crystal  system  theory  remark  IR band intensity per simulation cell (sum over both field directions parallel to the surface) [km/mol]
hydroxylated (101) face of α-cristobalite SiO<sub>2</sub> with 4.9 OH nm⁻² present as single silanols  band of the rock of CH3 bonded to In (mixed with the motion of the slab's own bonds; 3 modes per cell) at the reacting site after the step O-SiMe3* + InMe3 → O-InMe2* + SiMe4 (earlier: SiMe3(NMe2) binds at O-H and loses NMe2 as HNMe2), 1.6 nm² cell  PBEsol  not checked against measurements; another conformer than in r2SCAN+rVV10; the product may have lower forms; less sure, as it couples to atoms that were held; rough, from few k-points  240